Simulation summary

When CoNi5 (space group C2/m) is calculated with r2SCAN with spin–orbit coupling, the anisotropy constant K is 1.03 MJ/m³, the anisotropy energy E_ani is 0.068 meV per magnetic atom, the μ₀H_a is 2.6 T, the κ (magnetic hardness) is 1.14 and the theoretical limit of the magnetic energy product (BH)_max is 197 kJ/m³.

We ran r2SCAN on V-phase Ti4Ni4Si7 and found that its ħω of the lowest plasmon is 19.50 eV and its width of the hyperbolic region is 0.00 eV.